First-principles data

At the optB88-vdW//rev-vdW-DF2 level, N2O adsorbed on the Rh(111) surface precovered with 6.0 × 10^14 Cl atoms/cm² (slab cell with a surface area of 1.01 nm²) (remark: the same calculation in rev-vdW-DF2 missed its lab check on clean surfaces) shows an energy of adsorption (negative = exothermic) of -0.58 eV and a shift in adsorption energy vs. the clean surface (positive if weaker) of 0.00 eV. According to RPBE-D3//r2SCAN+rVV10, Sb(SiMe3)3 adsorbed on hydroxylated α-Al2O3(0001), with 15.3 bridging OH per nm² (molecularly adsorbed at 0.73 per nm²) (remark: not checked against measurements) has an adsorption energy, defined as E(adsorbate/surface) − E(surface) − E(free adsorbate) of -1.05 eV.